a free-standing (-101) film of 8 cation layers cut from monoclinic (P21/c) Hf0.5Zr0.5O2, Hf and Zr in alternate planes, with 1 NH3 taken up on each face per 35 Å² cell; HSE06 on r²SCAN+rVV10 geometries (remark: not checked against measurements; sensitive to the arrangement of H); absolute vacuum-level difference between the two surfaces: 0.00 eV; ionisation potential shift relative to the clean slab (measured from the bulk valence band maximum, averaged over the two faces): -1.08 eV
Ta-doped rutile GeO2 (P42/mnm) with 2.08% of the Ge sites substituted (7.5×10²⁰ cm⁻³), neutral dopants arranged periodically, fixed undoped r2SCAN cell, without spin-orbit interaction; TASK on r²SCAN geometries (remark: not checked against measurements); atom-projected weight of Ta at the conduction band edge EC: 4.6 %; energy of the minority-spin conduction band edge relative to the majority-spin edge: -0.004 eV
Ni3Si (Pm-3m), Ta impurity, rich limits from the elemental reference phases or the onset of spontaneous vacancy formation, neglecting secondary compound phases; optB86b-vdW on r²SCAN geometries (remark: the same calculation in r2SCAN missed its lab check; this route is in doubt); activation energy for Ni-vacancy-mediated diffusion at equilibrium under Ni-rich conditions, referenced to the most stable site: 4.43 eV; equilibrium activation energy for diffusion by the Ni vacancy mechanism, relative to its most stable site (Si-rich limit): 1.61 eV
amorphous 4:2:3 indium-gallium-zinc oxide, O atom (neighbours Zn at 1.94 Å (which has 4 O), Zn at 2.06 Å (4 O), In at 2.15 Å (5 O), In at 2.21 Å (5 O)), non-defective cell, melt-quench realization 5, spectrum broadened by 1 eV, photon energies calibrated using the experimental ZnO peak; r²SCAN with half a core hole (remark: not checked against measurements; a learned potential made the glass); σ_peak (O K-edge absorption, 1st of 4 peaks): 0.76 Mb; O K-edge XAS peak cross-section (peak 2 of 4): 1.01 Mb; photoabsorption cross-section σ at the 3rd of 4 O K-edge peaks: 1.02 Mb; photoabsorption cross-section σ at O K-edge peak 4 of 4: 0.55 Mb
bare Cu(111), surface Cu atom (bonded to 9 Cu, and to I of the adsorbate; level with the adsorbate-free surface's top heavy atom; one of 6 alike) beside reacted BI3 (split into BI (on Cu) and 2 × I (on Cu)), coverage 1.14 per nm²; PBEsol ΔSCF on r²SCAN+rVV10 geometries (remark: its lab check passed, but had no case like this; other products may be lower); BE(Cu 2p3/2) relative to the Fermi edge with single-line experimental calibration: 932.69 eV; Cu 2p3/2 core-level shift with respect to the substrate line: -0.12 eV
dried amorphous SiO2, with strained, exposed Si and 1.4 free OH per nm², intact adsorbed O3, coverage 0.69 per nm²; r²SCAN on r²SCAN+rVV10 geometries (remark: one small patch, and a learned potential made the glass; the surface is metastable, as it has a lower form); adsorption-induced vacuum level shift ΔE_vac (relative to the surface without adsorbate): -0.17 eV
TiN(001)/monoclinic ZrO2(010)/TiN(001) capacitor with excess oxygen (5.5 atoms/nm²), O atom (bonded to 3 Zr at 2.09 to 2.11 Å; 2.8 Å from the defect's centre; 4.7 Å into the monoclinic ZrO2(010) from the electrode's outer plane) at interstitial O (4.3 Å into the monoclinic ZrO2(010) from the electrode's outer plane) in a stack; PBEsol ΔSCF on r²SCAN geometries (remark: atoms' shifts narrowly missed their lab check; one small model of the interface; includes a wider rearrangement of the stack); EB(O 1s, with defect) − EB(O 1s, same atom without defect): -0.40 eV; O 1s ΔBE, initial-state part (with defect minus without, same atom): -0.41 eV; final-state (screening) contribution to the O 1s binding energy shift relative to the same atom in the defect-free structure: 0.01 eV
hydroxylated α-Al2O3 (0001) facet with bridge-bonded OH at a surface concentration of 15.3/nm², surface O atom (bonded to 2 Al, and to Si of the adsorbate; level with the adsorbate-free surface's top heavy atom; one of 2 alike) beside the adsorbed product of the step O-H* + O-SiH3* → (O)2SiH2* + H2 (earlier: SiH3(NiPr2) binds at O-H and loses NiPr2 as HNiPr2), surface coverage 0.73 nm⁻²; r²SCAN+rVV10 (remark: the product may have lower forms); d_min(O–Al): 1.83 Å; largest bond length d(O–Al): 2.00 Å; bond length between surface O and adsorbate Si: 1.63 Å
reaction Ru(tmm)(CO)3* → Ru(tmm)(CO)2* + CO* on Ru(10-15) precovered with 2.4 tmm per nm², 1.69 nm² cell, tmm: trimethylenemethane; harmonic transition-state theory on RPBE//rev-vdW-DF2 (remark: a ligand is bound by another atom than usual; may be too fast, as any rise to the separated fragments isn't counted; the reactant is unbound in this method, so this means little); log10(kf/s⁻¹) at 200 °C: 12.9; log10(kf/s⁻¹) at 300 °C: 12.9; log10(kf/s⁻¹) at 400 °C: 12.9
gaseous GeH2(NMe2)2, name: bis(dimethylamino)germane; binary-encounter-Bethe (BEB) theory on G0W0 levels//ωB97X-D3(BJ) (remark: not checked against measurements); electron collisional ionisation rate coefficient in a Maxwellian plasma with kT_e = 2 eV: 7.3e-16 m³/s; electron collisional ionisation rate coefficient in a Maxwellian plasma with kT_e = 3 eV: 5.1e-15 m³/s; electron collisional ionisation rate coefficient in a Maxwellian plasma with kT_e = 5 eV: 3.1e-14 m³/s; electron collisional ionisation rate coefficient in a Maxwellian plasma with kT_e = 10 eV: 1.5e-13 m³/s
the gas-phase dissociative electron attachment e⁻ + Mg(EtCp)(OH) → Mg(EtCp)⁻ + OH; PBE0-D3(BJ)//ωB97X-D3(BJ) (remark: not checked against measurements); thermochemical threshold at 0 K: 3.48 eV
reaction Si3H8* → SiH3SiH2SiH2* + H* on Si-terminated PtSi(011) (axes b < a < c) precovered with 4.4 PF3 per nm², surface cell area 1.58 nm²; harmonic transition-state theory on RPBE//rev-vdW-DF2 (remark: the layer has a lower arrangement that the search missed; the search may have missed a lower arrangement of the layer; the saddle is mainly another motion than the bond's breaking); log10 of the reactive sticking coefficient at 300 °C, neglecting site blocking by the layer: -17.9
breaking of the Si-N bond by F⁻(aq) in silicon nitride modeled as the cluster SiF3-NHSiH3, with 2 extra explicit water molecules and 1 M etchant, via an associative route; ωB97M-V/SMD//B3LYP-D4 (remark: this method missed its lab check; ωB97M-V's Si-N barriers are far below those from measured etch rates); activation free energy at 25 °C (largest rise from the reactants or any earlier minimum): 51.8 kJ mol⁻¹; log10(k_Eyring/s⁻¹) per bond at 25 °C with 1 mol/L etchant: 3.7
adsorbed SiHN(CH3)2 splitting into adsorbed N(CH3)2 and SiH on tetragonal MoSi2(110) with Mo/Si termination; r²SCAN+rVV10//rev-vdW-DF2 (remark: the same calculation in rev-vdW-DF2 missed its lab check); ETS − EIS, with the adsorbed reactant as initial state: 0.74 eV
three-step thermal ALD of CoSi2 with CoH(PF3)4, Si2Cl6 and H2 pulses, in that order, on CoSi2(110) with mixed Co–Si termination, doses: 10 Pa for 2 s then 100 Pa for 10 s then 100 Pa for 10 s, with 5 s purges; a mean-field microkinetic model on RPBE//rev-vdW-DF2 (worse than guessing on published processes) (remark: this model missed its lab check; growth from the precursor alone may be false; some by-products' volatility is assumed; no growth of CoSi2; that may be false, as this functional puts deposition too far uphill); net Co atom uptake per ALD cycle at 100 °C: 0.00 atoms/nm²; net Si atom uptake per ALD cycle at 100 °C: 0.00 atoms/nm²; net Co atom uptake per ALD cycle at 200 °C: 0.00 atoms/nm²; net Si atom uptake per ALD cycle at 200 °C: 0.00 atoms/nm²; net Co atom uptake per ALD cycle at 300 °C: 0.00 atoms/nm²; net Si atom uptake per ALD cycle at 300 °C: 0.00 atoms/nm²
the reaction CO* → C* + O* on Ir(111) precovered with 7.8 CO per nm², 1.03 nm² cell; rev-vdW-DF2 (remark: this method missed its lab check on clean surfaces' barriers; the layer rearranges into a higher form than its reference, and a lower one may exist); ETS − EIS, with the adsorbed reactant as initial state: 3.30 eV; activation barrier for the back reaction starting from separately adsorbed products: 1.89 eV; transition-state energy relative to the gas-phase reactant: 1.66 eV; ΔΔE_TS (covered − clean, each vs. gas phase): 0.72 eV
HF + Si(OH)3(CH2SiF3) → Si(OH)3(CH3) + SiF4 (in water), 1 M in pure H2O, no dissociation, no explicit solvent waters; LC-ωPBE-D3(BJ)/SMD//B3LYP-D4 (remark: checked against only a few measurements; the continuum hydrates HF too weakly); ΔG of reaction (25 °C): -86.9 kJ mol⁻¹
bare cubic TaN(100), distorted, C atom (bonded to H and 2 C, and to Ta of the surface; C-C 1.36 to 1.47 Å, C-surface Ta 2.85 Å; one of 2 alike) of intact adsorbed MgCp2, coverage 0.65 per nm²; r²SCAN on r²SCAN+rVV10 geometries (remark: the thin slab distorts; the surface is metastable, as it has a lower form; partly dissociated, with a bond stretched by over 18%); Bader charge on C in the ground state: -0.16 e; QTAIM charge of C in the presence of the core hole, including the hole's charge: -1.29 e; increase in the adsorbate's Bader electron population with the core hole (an overestimate of the charge transfer): 0.76
rock-salt MgO, substitutional gallium impurity at the magnesium site adjacent to the magnesium vacancy (Ga_Mg–V_Mg), charge +1, spin 1, about C2v symmetry, nucleus: Mg with 6 O at 2.04 to 2.15 Å, 2.15 Å from the atom with the most spin, mean of 4 alike; PBEsol on HSE06 geometries; ²⁵Mg NQCC: 1.22 MHz; spin density integrated over the atom's Voronoi cell: -0.004 electrons
V_O in amorphous In-Mg-Zn-O (In:Mg:Zn = 3:1:2 at. ratio); HSE06 hybrid DFT (remark: a learned potential made the glass; probably too shallow; leaves out levels buried in the valence band; some of its traps are shallow in r2SCAN, and may ionise in a larger cell); σ_sites of the occupied KS defect level, charge 0: 0.35 eV
V_O near the interfaces of a HfO2/SiO2 bilayer on Si(110), a-SiO2 on the top Si(110) face, 1.2 Å into the SiO2 from interface 1, site coordination 2 Si; r2SCAN meta-GGA (remark: one site in one model; one charge is only metastable; not converged with the cell's size; the same calculation in HSE06 missed its lab check); E(+2/+1) − EV, with EV of Si: -0.03 eV
AlN(10-10) surface with one NH2 on every surface Al atom and one H on every surface N atom, etch step *Al + *NH + HF(g) + HF(g) → *Al-F + *NH-H + HF(g) (HF splitting its H-F bond over Al and NH, with a second HF as the proton's relay), 0.93 nm² surface cell; r²SCAN+rVV10 (remark: not checked against measurements; other bonds change too); ΣE(isolated products) − ΣE(isolated reactants): -0.79 eV; relative energy of the adsorbed product state (separated reactants = 0): -1.75 eV; desorption energy E_des of the volatile product: 0.96 eV
monoclinic ZrO2, substitutional chlorine impurity at the oxygen site adjacent to the fluorine interstitial (Cl_O–F_i), net charge +1, electron spin 1/2, host O site with 3 bonds to Zr averaging 2.09 Å, symmetry close to C1; PBEsol on HSE06 geometries (remark: this charge is never the stable one); total chlorine spin population: 0.27 electrons; total fluorine spin population: 0.01 electrons; total oxygen spin population: 0.73 electrons; total zirconium spin population: -0.01 electrons
hydroxylated hexagonal La2O3(0001), with 10.0 OH per nm², surface O atom (bonded to 5 La; 3.3 Å below the adsorbate-free surface's top heavy atom) beside reacted HCOOH (split into CHO2 (on La) and H (on O)), coverage 0.83 per nm²; r²SCAN ΔSCF on r²SCAN+rVV10 geometries (remark: its lab check passed, but had no case like this; one of several forms of this termination; the surface is metastable, as it has a lower form; other products may be lower; a little less sure, as it converged slowly); O 1s binding energy (referenced to the vacuum level of the adsorbate-free surface, calibrated to one measured line): 531.81 eV